{"formula": "Sr2HfPbO6", "sg": "Pmm2", "xc": "PBE0", "calculated electronic band gap [eV]": 2.70}
{"formula": "KLaMg2O4", "sg": "P4/mmm", "case": "+3% biaxial strain parallel to (001), zero out-of-plane strain", "xc": "PET-OMat-S (machine-learned potential)", "E_strain [meV/atom]": 23.52, "average of the two in-plane principal stresses (tension taken as positive) [GPa]": 7.823}
{"formula": "Li2Sr3V4O13", "sg": "I4/mmm", "xc": "PBE+U", "cell volume per atom [A^3/atom]": 11.2}
{"formula": "MgSnSSe", "sg": "P-6m2", "xc": "r2SCANh", "calculated electronic band gap [eV]": 1.23}
{"formula": "Fe2Co3PdNi2", "sg": "Pmm2", "xc": "MACE-MPA-0 (machine-learned potential)", "lowest Γ-point phonon frequency excluding acoustic modes (imaginary reported as negative) [cm-1]": 119.9}
{"formula": "marcasite-type FeSe2", "sg": "Pnnm", "case": "uniaxial [010] strain of +2.4%, laterally clamped", "xc": "GW (G0W0@PBE)", "remark": "doubtful", "calculated direct gap E_g,dir [eV]": 0.733}
{"formula": "YTe", "sg": "P-6m2", "case": "biaxially strained by +2.25% in the (0001) plane", "xc": "PBEsol", "lowest Γ-point phonon frequency excluding acoustic modes (imaginary reported as negative) [cm-1]": 156.2}
{"formula": "InAl2AsBi2", "sg": "Cm", "xc": "PBE", "remark": "without LO-TO splitting", "highest-frequency Γ mode without LO–TO splitting [cm-1]": 317}
{"formula": "CoNiCu2", "sg": "P4mm", "xc": "EAM (force field)", "G_Hill [GPa]": 64.01, "VRH-averaged elastic modulus E [GPa]": 166.2, "stiffness matrix element C11 [GPa]": 251.8, "stiffness matrix element C12 [GPa]": 53.35, "stiffness matrix element C13 [GPa]": 111.7, "stiffness matrix element C33 [GPa]": 177.4}
{"formula": "Cd5S2Se2Te", "sg": "I-4m2", "case": "under uniaxial strain of -4.5% in the [001] direction", "xc": "r2SCANh", "calculated direct gap E_g,dir [eV]": 1.645}
{"formula": "Li2CdSnPb2", "sg": "R3m", "xc": "PBE", "E_form [eV per atom]": -0.13}
{"formula": "Sc2AlN3", "sg": "P-3m1", "xc": "AM05", "remark": "without LO-TO splitting", "highest-frequency Γ mode without LO–TO splitting [cm-1]": 702}
{"formula": "ordered Sn0.25Ge0.75Se", "sg": "C2/m", "case": "biaxially strained by +1% in the (001) plane", "xc": "WC", "E_strain [meV/atom]": 1.681, "average of the two in-plane principal stresses (tension taken as positive) [GPa]": 1.141}
{"formula": "Bi2BAlO6", "sg": "P4/mmm", "xc": "CHGNet 0.3.0 (machine-learned potential)", "cell volume per atom [A^3/atom]": 10.2}
{"formula": "MgZnW2O8", "sg": "P2", "case": "12 GPa", "xc": "PBE", "lattice parameter a [Å]": 4.615, "lattice parameter b [Å]": 5.623, "c lattice constant [Å]": 4.880, "theoretical density [g cm⁻³]": 7.675, "average nearest-neighbor distance [Å]": 1.870, "distance from zinc to the closest atom in its first coordination shell [Å]": 1.993}
{"formula": "Ca3PbF8", "sg": "P4/mmm", "case": "+1.8% shear, axes [110] and [001]", "xc": "r2SCAN", "directional harmonic mean hole mass ⟨1/m_h*⟩⁻¹ [m_0]": 3.113, "E_strain [meV/atom]": 0.447, "shearing stress [GPa]": 0.561}